Within DD-PBE0 on HSE06 geometries, La on Hf's site next to Sn on Hf's site in monoclinic HfO2 in P21/c (charge 0, spin 1/2, about C1 symmetry, nucleus: Hf with 7 O at 2.00 to 2.34 Å, 2.17 Å from the atom with the most spin) is found to have a net spin on the atom (in its Voronoi cell) of -0.014 electrons.
Within PBEsol on HSE06 geometries, Pt_{i} in 4H-SiC (4H polytype, charge +1, spin 1/2, about C1 symmetry, nucleus: Si with 4 C at 1.85 to 1.93 Å and 1 Pt at 2.53 Å, 1.87 Å from the atom with the most spin) is found to have a net spin on the atom (in its Voronoi cell) of 0.013 electrons.